DFT results

Q: What does DFT-r2SCAN give for a periodically ordered alloy containing 1 Cr_Ti per 8 Ti lattice sites in titanium(III) nitride (space group Fm3̄m) (neutral Ti7CrN8 cell of symmetry Fm-3m) (remark: good to about 1 Å³)?
A: The ΔV per Cr atom vs. the undoped host is -1.1 Å3.